* TiWGe (I4mm): MS0 near-Fermi-level density of states (DOS, window half-width ≈ 0.2 eV) 0.426 states/eV per atom, average electron speed at the Fermi level 3.432 10⁵ m/s